Formula, Method, Shortest Rh-Rh bond length at the adsorbate/surface interface [Å], "Shortest C-Rh distance (adsorbate C, surface Rh) [Å]", "Shortest H-Rh distance (adsorbate H, surface Rh) [Å]", Intramolecular C–C bond length of the adsorbed species [Å], Longest Rh-C bond length in the adsorbate [Å], C–O bond distance in the adsorbate [Å]
Rh(CH2CHCH2)(CO)2 adsorbed on Rh(211), rev-vdW-DF2, 2.64, 2.00, 2.01, 1.44, 2.14, 1.18